DFT results

1. FrKMnF5 [Pmmm]: DFT-PBEsol calculated energy gap 1.05 eV
2. Ga3AlTeSe3 [P3m1]: r²SCANh calculated energy gap 1.53 eV
3. rock-salt InN [Fm-3m]: r²SCAN-L (remark: doubtful: the gap is so narrow that the bands may be crossed or inverted) calculated energy gap 0.13 eV; vs measured: InN (phase not stated): band gap 0.7 eV (typical value)
4. Ni2CuAl [P4/mmm]: HISS calculated energy gap 0.00 eV
5. ZrNi7 [P-6m2], using the NbNi7 cell parameters: PBEsol+DMFT calculated energy gap 0.00 eV
6. CuAlSiTe4 [I-4], (001) biaxial strain, ε = -2%: M06-HF calculated energy gap 6.14 eV
7. NpPt [Cmcm], (001) biaxial strain, ε = +1%: DFT-HSE06 calculated energy gap 0.00 eV
8. Ac2SiI2 [P-3m1], (0001) biaxial strain, ε = -2%: r²SCANh calculated energy gap 0.77 eV
9. C7H6P2 [P21]: GW (G0W0 from PBEsol) calculated energy gap 4.03 eV
10. Ti2Ni2SiGe [P21/m]: DFT-HSE06 calculated energy gap 0.00 eV
11. Zr2BiN [P63/mmc]: TM calculated energy gap 0.00 eV
12. B7Bi3As2Sb2 [R3m]: revTPSS calculated energy gap 0.18 eV
13. W5Mo3 [P4/mmm]: DFT (LDA) calculated energy gap 0.00 eV
14. FeSi2 [C2/m]: DFT-PBEsol calculated energy gap 0.00 eV; vs measured: FeSi2 (β, Cmce): band gap 0.86 eV (quasidirect)
15. Cu6Se [R-3m]: DFT-PBEsol calculated energy gap 0.00 eV
16. Pb2Cu2CoO2S2 [I4/mmm]: DFT-r2SCAN calculated energy gap 0.00 eV